Computed values

When LaIrGe<sub>3</sub> [I4mm] is calculated with r2SCAN meta-GGA, the plasma frequency along the a axis is 3.6 eV and the ħω_p,c is 4.2 eV.